First-principles data

Crystal & Symmetry & Case & Method & Remark & Result \\
\hline
AlN$_{3}$Sc$_{2}$ & I4/mmm & - & r²SCAN & - & volume 10.5 Å³ per atom \\
BeLiO$_{4}$V & I-4 & - & HSE & - & calculated smallest direct gap 5.367 eV \\
Hg$_{3}$SSe$_{2}$ & I-4m2 & - & GGA-PBEsol & - & volume 27.6 Å³ per atom \\
ordered Mg$_{0.75}$Zn$_{0.25}$O & Cmmm & ε$_{biax}$ = -1% in the (001) plane & rigid-ion Morse (force field) & - & energy relative to the unstrained cell 2.094 meV/atom; mean in-plane stress, positive in tension -3.615 GPa \\
AlBiSe$_{3}$ & R3m & - & r2SCAN+D3(BJ) & - & formation energy -0.63 eV per atom \\
Ge$_{5}$Si & P6$_{3}$mc & - & GGA-PBEsol & - & volume 22.2 Å³ per atom \\
wurtzite GaAs & P63mc & +3% biaxial strain in the (11-20) plane & HSE & - & lowest optical phonon at the zone centre (negative if imaginary) 64.47 cm⁻¹ \\
ordered CdS$_{0.6}$Te$_{0.4}$ & R3m & - & GGA-PBEsol & - & lowest optical phonon at the zone centre (negative if imaginary) 21.45 cm⁻¹; mean lattice thermal conductivity at 300 K 3.076 W/(m K); lattice thermal conductivity across the c axis at 300 K 3.576 W/(m K); mean lattice thermal conductivity at 300 K with a single isotope of each element 3.125 W/(m K) \\
GeNi$_{2}$PY & I4mm & - & GGA-PBEsol & without LO-TO splitting & highest zone-center phonon 344 cm⁻¹ \\
K2TeSe3 & Cc & - & GGA-PBEsol & - & formation energy -0.67 eV per atom \\
InGa2AlAs4 & Amm2 & -3% uniaxial strain along [100], other dimensions held & HSE & - & mean distance to the nearest neighbour 2.457 Å; shortest distance from Ga to its first shell of neighbours 2.431 Å; longest distance from Ga to its first shell of neighbours 2.494 Å \\
Sr4SeTeS2 & Cmmm & - & LDA+SOC & - & volume 28.8 Å³ per atom \\
In$_{2}$Pd & I4/mcm & ε$_{biax}$ = -1.6% in the (100) plane & r²SCAN & - & density of states within about 0.2 eV of the Fermi level 0.364 states/eV per atom; energy relative to the unstrained cell 3.842 meV/atom; mean in-plane stress, positive in tension -1.645 GPa \\
Sr3InPO3 & P63/mmc & - & r²SCAN & - & formation energy -1.83 eV per atom \\
NiV2O6 & C2/m & - & GGA-PBEsol & - & mean distance from the Ni site to its 4 nearest neighbours 1.985 Å \\
AuCoPd2As2 & P-4m2 & - & HSE & doubtful & volume 16.3 Å³ per atom \\
MnPtNi4 & Cmmm & +1.5% uniaxial strain along [100] & SevenNet-l3i5 (machine-learned potential) & - & energy relative to the unstrained cell 1.123 meV/atom; uniaxial stress, positive in tension 2.046 GPa \\
Al$_{2}$N$_{3}$Sc & P-6m2 & uniaxial ε_[1-100] = +1.5%, ε$_{⊥}$ = 0 & GGA-PBEsol & - & calculated smallest direct gap 2.361 eV \\
ordered CdTe$_{0.5}$Se$_{0.5}$ & P-4m2 & - & PET-OMAD-S (machine-learned potential) & - & shear modulus (Hill average) 13.65 GPa; Young's modulus (Hill average) 37.20 GPa; highest zone-centre vibration of the computed cell 172.7 cm⁻¹; energy of mixing from CdTe and CdSe in the F-43m structure 14.38 meV/atom; Poisson's ratio (Hill average) 0.362; longitudinal speed of sound in a polycrystal 3.311 km/s \\
Cu$_{4}$PtTi & F-43m & - & r²SCAN & - & phonon-limited resistivity at 300 K 24.2 μΩ cm \\
ordered ZnS$_{0.25}$Te$_{0.75}$ & Cm & - & GGA-PBEsol & - & formation energy -0.47 eV per atom \\
orthorhombic nickel germanide & - & ε$_{biax}$ = -2% in the (001) plane & MACE-MPA-0 (machine-learned potential) & - & energy relative to the unstrained cell 6.354 meV/atom; mean in-plane stress, positive in tension -3.777 GPa \\
CCrFe$_{2}$Sn & P4/mmm & -1.5% [001] uniaxial strain & r²SCAN & - & mean transverse strain 0.213 % \\
AuGeP & R3m & - & PET-OMAD-S (machine-learned potential) & - & formation energy -0.05 eV per atom \\
PtS$_{3}$SeTi & P3m1 & +1.6% (0001) biaxial strain, out-of-plane dimension fixed & r2SCAN+D3(BJ) & - & lowest optical phonon at the zone centre (negative if imaginary) 31.39 cm⁻¹ \\
CsKLuInCl6 & R3 & - & r²SCAN & - & electron effective mass 0.96 electron masses \\
Cd2Fe3Si & R-3m & +2.4% biaxial strain in the (0001) plane & WC & - & density of states within about 0.2 eV of the Fermi level 0.868 states/eV per atom; spin polarisation near the Fermi level -56.47 %; largest spin moment on one atom 2.191 μB \\
Cu$_{2}$Ga$_{2}$Hg$_{2}$S$_{5}$Te & P1 & - & HSE & - & calculated band gap 0.52 eV \\
Sn5SSe3Te & R3m & - & r²SCAN & doubtful: the gap is so narrow that the bands may be inverted & electron effective mass 0.15 electron masses \\
As$_{5}$GaIn$_{6}$P$_{2}$ & R3m & - & GGA-PBEsol & - & formation energy -0.19 eV per atom \\
CdMg$_{2}$S$_{2}$Se & Cmc2$_{1}$ & - & PET-OMAD-S (machine-learned potential) & - & volume 24.3 Å³ per atom \\
Li$_{3}$Se$_{2}$Te$_{2}$V & Cmm2 & with the lattice vectors of Li$_{3}$NbSe$_{2}$Te$_{2}$ & GGA-PBEsol & without LO-TO splitting & highest zone-center phonon 413 cm⁻¹ \\